{"formula": "FeF2", "sg": "P42/mnm", "case": "(001) surface, 5.6 Å film", "xc": "PBEsol", "remark": "not the ground state", "net spin moment [μB/atom]": 1.33}
{"formula": "O4TiV", "sg": "No. 65", "case": "(100) surface plane, 6.4 Å film", "xc": "PBE", "net spin moment [μB/atom]": 0.17}
{"formula": "B2CoFe", "sg": "No. 38", "case": "(010) surface plane, 5.7 Å film", "xc": "r²SCAN+rVV10", "net spin moment [μB/atom]": 0.71}
{"formula": "cobalt(II) iodide (CoI2)", "sg": "No. 164", "case": "isolated sheet, 1 layer", "xc": "LDA", "net spin moment [μB/atom]": 0.35}